DFT results

The reaction [C2H5O]* + Ru(EtCp)(dmpd) → dmpd* + [C2H5O]Ru(EtCp) (Ru(EtCp)(dmpd) = (2,4-dimethylpentadienyl)(ethylcyclopentadienyl)ruthenium) at a full inhibitor layer of ethanol (bound by EtOH → C2H5O* + ½ H2; 5.7 per nm²) on bare Ru(0001) (1.57 nm² cell) was studied in r2SCAN+rVV10 (remark: not checked against measurements; a higher saddle may lie on the way; an inhibitor lifts off the surface, over an unknown barrier; from a constrained structure, not a true saddle), where its transition-state level, with the zero of energy at the separated reactants equals 2.41 eV and its ΔE‡ (from the adsorbed state) equals 3.02 eV.